When a vacancy in Si (charge +1, spin 1/2, about D2d symmetry, nucleus: Si with 4 Si at 2.35 to 2.41 Å, 2.39 Å from the atom with the most spin, mean of 4 alike) is calculated with DFT-HSE06 (remark: the ground state is unsure; may not be the lowest state of this charge; not fully relaxed; not the lowest state that a search found; the isotropic part lacks core polarization), the isotropic ²⁹Si hyperfine parameter A_iso is 3.68 MHz and the b(²⁹Si) (A∥ = a + 2b) is 0.89 MHz.